{"formula": "Si0.8Nb0.2O2.1/Si interface", "xc": "dielectric-dependent PBE0", "remark": "a learned potential made the glass; this method failed its lab check", "computed band gap of the dielectric [eV]": 7.525}